First-principles data

Formula	Symmetry	System	Method	Result	expt.
Co	Fd-3m	(001) surface, 4.3 Å film	PBE	mean distance to the nearest neighbour 2.288 Å; distance between the film's outermost nuclei 3.231 Å; shortest distance between two atoms 2.205 Å	-
α-quartz GeO2	P3221	(0001) surface, 5.7 Å slab	HSE06@PBE	theoretical smallest direct gap 3.916 eV	bulk GeO2 (hexagonal, quartz type, P3121): band gap = 6.6 eV
Sc2Al	P63/mmc	-	PBE	volume 21 Å³ per atom	-
Sn2Si3CGe4	Cm	-	PBE	lattice constant a 20.66 Å; lattice constant b 3.898 Å; lattice constant c 5.592 Å; density 4.766 g/cm³; mean distance to the nearest neighbour 2.293 Å; β of the conventional cell 105.0 °	-
Zn4SSeTe2	Cm	-	PBEsol	volume 24 Å³ per atom	-
NbTaO5	P2/m	-	revPBE	energy of formation -2.6 eV per atom	-
NiCoSi2	Pmn21	(0 1 0) surface, 10.3 Å slab	r2SCAN	work function 5.0 eV	-
Ge7Si5	P1	Sb substituting for Ge (next to 3 Ge and 1 Si), 1 in 21	PBEsol	substitution energy 0.9 eV	-
ZnCdMgO3	P21	neutral Zn_Cd, 24-atom supercell, referenced to the pure elements	PBEsol	defect formation energy -0.8 eV	-
NiCoFe	I4mm	(1 0 0) surface, 6.1 Å slab	MEAM (force field)	surface energy 2.2 J/m²	-
AlGaN2	P3m1	neutral V_Al (site 2 of 3), 48-atom supercell, referenced to the pure elements	PET-OMat-S (machine-learned potential)	defect formation energy 8.5 eV	-
GeSiN2O	Cc	(0 1 0) surface, 5.6 Å slab	LDA	theoretical smallest direct gap 2.133 eV	-